Simulation summary

We ran r2SCAN+rVV10 on BaZnSe2 [P42/m] and found that its in-plane (ab) hole effective mass is 0.66 m_0 and its hole effective mass along the c axis is 1.3 m_0.
When V₂Sr₃S₈ [R3̄m, rhombohedral] is calculated with r2SCAN, the in-plane (ab) hole effective mass is 0.45 m_0.
When Nb₂CaK₂O₇ [I4/mmm, tetragonal] is calculated with r2SCAN, the in-plane (ab) hole effective mass is 2.5 m_0.
We ran r2SCAN on AcN₂O₆Br [C2/c, monoclinic] and found that its effective mass of holes in the b direction is 5.8 m_0, its hole mass 3° off [101̄] is 11 m_0 and its hole mass 23° off [101] is 29 m_0.
When CrSnS₂O₈ [C2/m, monoclinic] is calculated with r2SCAN+U, the hole mass 19° off [101̄] is 7.2 m_0, the effective mass of holes in the b direction is 19 m_0 and the valence-band hole effective mass at an angle of 21° to the reciprocal axis c* is 31 m_0.
When InBeF₅ [C2/c, monoclinic] is calculated with r2SCAN, the hole effective mass at 12° from the a axis is 3.0 m_0, the valence-band hole effective mass at an angle of 12° to the reciprocal axis c* is 5.8 m_0 and the effective mass of holes in the b direction is 7.2 m_0.
We ran r2SCAN+rVV10 on AlInSeS₂ [Cmc2₁, orthorhombic] and found that its effective mass of holes in the b direction is 0.65 m_0, its m*h,a is 1.5 m_0 and its hole effective mass along the c axis is 1.6 m_0.
We ran r2SCAN+rVV10 on Sr₃Si₂P₄ [C2/c, monoclinic] and found that its hole effective mass at 3° from the a axis is 0.87 m_0, its valence-band hole effective mass at an angle of 3° to the reciprocal axis c* is 2.4 m_0 and its effective mass of holes in the b direction is 2.5 m_0.
When C₄H₁₄CdCl₄N₂ [P2₁/c, monoclinic] is calculated with r2SCAN+rVV10, the effective hole mass along a direction tilted 6° from the c axis is 2.9 m_0, the effective mass of holes in the b direction is 2.9 m_0 and the hole effective mass at 6 degrees from the direction perpendicular to the bc plane is 9.9 m_0.
When U₃Rb₂Se₈ [C2/m, monoclinic] is calculated with r2SCAN+rVV10, the effective mass of holes in the b direction is 0.45 m_0 and the hole effective mass along the c axis is 23 m_0.
When ZnUO4 [Cmmm] is calculated with r2SCAN, the m*h,a is 2.1 m_0, the hole effective mass along the c axis is 2.7 m_0 and the effective mass of holes in the b direction is 4.9 m_0.
We ran r2SCAN+U on γII-MnLi₂SiO₄ and found that its m*h,a is 14 m_0 and its hole effective mass along the c axis is 18 m_0.
When C₁₃H₁₈O₂S₅ [C2/c, monoclinic] is calculated with r2SCAN+rVV10, the hole effective mass along the c axis is 2.6 m_0 and the effective mass of holes in the b direction is 10 m_0.
When PbSiH₂F₈ [C2/m, monoclinic] is calculated with r2SCAN+rVV10, the hole effective mass along the c axis is 0.48 m_0 and the effective mass of holes in the b direction is 4.1 m_0.
We ran r2SCAN on PuNaK₂F₈ [I4/mmm, tetragonal] and found that its in-plane (ab) hole effective mass is 21 m_0.
When HfPb₃Na₂S₆ [C2/m, monoclinic] is calculated with r2SCAN, the effective hole mass mh parallel to [101] is 0.22 m_0, the effective mass of holes in the b direction is 0.58 m_0 and the hole mass 2° off [101̄] is 0.59 m_0.